Hf (P6₃/mmc), Ti substituting for Hf at the I2 intrinsic stacking fault on (0001) / RPBE on r²SCAN geometries (remark: not checked against measurements) / E_seg at the site nearest the fault plane, negative for binding 0.022 eV / ΔE_seg (most favorable site near the fault, negative = segregation favored) -0.017 eV
BAs (F-43m), manganese on a boron site at a coherent twin boundary (CTB) on (111), rotational twin, charge state -1 / DFT (r2SCAN) (remark: not checked against measurements) / dopant segregation energy at the site closest to the fault plane, taken from the side of the polar fault with the lower dopant energy, negative values meaning segregation is favored -0.112 eV
Ir (Fm-3m), Cd substituting for Ir at an intrinsic stacking fault (ISF) on (111) / DFT (r2SCAN) (remark: not checked against measurements) / E_seg at the site nearest the fault plane, negative for binding -0.327 eV
SiC (F-43m), aluminum at a substitutional silicon site at the extrinsic stacking fault on the (111) plane, charge state -1 / HSE06 on r²SCAN geometries (remark: not checked against measurements) / dopant segregation energy at the site closest to the fault plane, taken from the side of the polar fault with the lower dopant energy, negative values meaning segregation is favored 0.051 eV / minimum segregation energy over sites near the planar fault, for the side of the polar fault on which the defect has the lower energy, negative if bound to the fault -0.022 eV
GaN (P6₃mc), interstitial copper at a prismatic stacking fault lying in the (11-20) plane, 1/2[1-101] shift, net charge +1 in units of the elementary charge / PBEsol on r²SCAN geometries (remark: not checked against measurements) / minimum segregation energy over the fault sites (E_seg < 0 when bound) -2.298 eV
Mo (Im-3m), Os on Mo's site at the coherent twin boundary on (112) / PBEsol on r²SCAN geometries (remark: not checked against measurements) / E_seg at the site nearest the fault plane, negative for binding -0.380 eV / ΔE_seg (most favorable site near the fault, negative = segregation favored) -0.397 eV
Ru (Fm-3m), Zr substituting for Ru at an intrinsic stacking fault (ISF) on (111) / r²SCAN (VASP) (remark: not checked against measurements) / E_seg at the site nearest the fault plane, negative for binding 0.487 eV / ΔE_seg (most favorable site near the fault, negative = segregation favored) -0.086 eV
ScAl₃ (Pm-3m), magnesium on an aluminum site at a coherent twin boundary (CTB) on (111), reflection twin / r²SCAN (VASP) (remark: not checked against measurements; the reference site may not be converged) / E_seg at the site nearest the fault plane, negative for binding 0.040 eV / ΔE_seg (most favorable site near the fault, negative = segregation favored) 0.014 eV
CdTe (F-43m), Co on Cd's site at the coherent twin boundary on (111), a rotation twin, charge 0 / PBEsol on r²SCAN geometries (remark: not checked against measurements) / E_seg at the site nearest the fault plane, negative for binding 0.026 eV / ΔE_seg (most favorable site near the fault, negative = segregation favored) 0.002 eV
C (Fd-3m), Ga substituting for C at an intrinsic stacking fault (ISF) on (111), charge state -1 / HSE06 on r²SCAN geometries (VASP) (remark: not checked against measurements) / E_seg at the site nearest the fault plane, negative for binding -0.595 eV
AlRu (Pm-3m), Ni_Al at the (112) APB, 1/2[11-1] translation, with the structure then moved off ideal parallel to the fault plane / PBEsol on r²SCAN geometries (remark: not checked against measurements) / E_seg at the site nearest the fault plane, negative for binding -0.752 eV
Al (Fm-3m), niobium on an aluminum site at a coherent twin boundary (CTB) on (111) / r²SCAN (VASP) (remark: not checked against measurements; the reference site may not be converged) / E_seg at the site nearest the fault plane, negative for binding -0.066 eV
Ag (Fm-3m), Ag-site Sc at the energy barrier top for 1/6[11-2] shear on (111) / PBEsol on r²SCAN geometries (remark: not checked against measurements) / E_seg at the site nearest the fault plane, negative for binding -0.009 eV
InP (F-43m), interstitial Na at the coherent twin boundary on (111), a rotation twin, charge +1 / r²SCAN (VASP) (remark: not checked against measurements; uncertain by about 0.005 eV from the potential step across the fault) / minimum segregation energy over sites in the planar fault, for the side of the polar fault on which the defect has the lower energy, negative if bound to the fault -0.270 eV
Cu (Fm-3m), sulfur on a copper site at a coherent twin boundary (CTB) on (111) / RPBE on r²SCAN geometries (remark: not checked against measurements) / E_seg at the site nearest the fault plane, negative for binding -0.063 eV
GaAs (F-43m), Tl_Ga at the (110) APB, after in-plane rigid-body translation from the ideal configuration, in the 0 charge state / r²SCAN (VASP) (remark: not checked against measurements; the reference site may not be converged) / E_seg at the site nearest the fault plane, negative for binding -0.191 eV
InAs (F-43m), V_As at the (111) CTB (coherent twin boundary), rotational twin, charge state +1 / HSE06 on r²SCAN geometries (remark: not checked against measurements; the reference site may not be converged) / dopant segregation energy at the site closest to the fault plane, taken from the side of the polar fault with the lower dopant energy, negative values meaning segregation is favored -0.031 eV
substitutional Cu at the Co site 0.9 Å below the Co/Si-terminated CoSi(100) surface / RPBE on rescaled rev-vdW-DF2 geometries (remark: the same calculation in rev-vdW-DF2 missed its lab check on pure metals) / impurity segregation energy, E(this site) − E(same site type 4.3 Å deep) -0.36 eV
one arsenic atom substituting for nickel in the uppermost plane of the nickel-terminated (100) face of delta-Ni₂Si, axes chosen so that b < a < c / r²SCAN+rVV10 on rescaled rev-vdW-DF2 geometries (remark: the same calculation in rev-vdW-DF2 missed its lab check on pure metals; metastable, as the impurity lies lower away from the site) / impurity segregation energy, E(this site) − E(same site type 4.4 Å deep) -3.43 eV
TiSi₂ (Fddd), Ti-site W at a (001) planar stacking fault (SF), fault vector 1/4[110], cell axes ordered b < a < c / RPBE on r²SCAN geometries (remark: not checked against measurements) / E_seg at the site nearest the fault plane, negative for binding -0.082 eV
Rh (Fm-3m), Zn substituting for Rh at an intrinsic stacking fault (ISF) on (111) / DFT (r2SCAN) (remark: not checked against measurements) / E_seg at the site nearest the fault plane, negative for binding -0.161 eV
Pt (Fm-3m), magnesium on a platinum site at a coherent twin boundary (CTB) on (111) / PBEsol on r²SCAN geometries (remark: not checked against measurements) / E_seg at the site nearest the fault plane, negative for binding 0.005 eV / ΔE_seg (most favorable site near the fault, negative = segregation favored) -0.050 eV
TiN (Fm-3m), Pd on Ti's site at the coherent twin boundary through the cations on (111) / DFT (r2SCAN) (remark: not checked against measurements; the reference site may not be converged; a lower structure may be missing) / E_seg at the site nearest the fault plane, negative for binding -0.366 eV / Δγ per 1% of sites (dilute random solution estimate) 3.8 mJ/m²
W (Im-3m), W-site Sc at the energy barrier top for 1/2[11-1] shear on (112) / PBEsol on r²SCAN geometries (remark: not checked against measurements) / E_seg at the site nearest the fault plane, negative for binding -0.210 eV